| crystal | symmetry | case | method | remark | smallest-magnitude principal value of the ²⁹Si hyperfine tensor [MHz] | intermediate-magnitude principal value of the ²⁹Si hyperfine tensor [MHz] | silicon-29 hyperfine interaction along the principal axis of strongest coupling [MHz] |
|---|---|---|---|---|---|---|---|
| diamond cubic Si | Fd-3m, #227 | substitutional Pt dopant, charge +1, spin 1/2, about C3v symmetry, nucleus: Si with 4 Si at 2.35 to 2.36 Å, 5.88 Å from the atom with the most spin, mean of 3 alike | HSE06 hybrid DFT | the isotropic part lacks core polarization | -3.15 | -3.30 | -7.33 |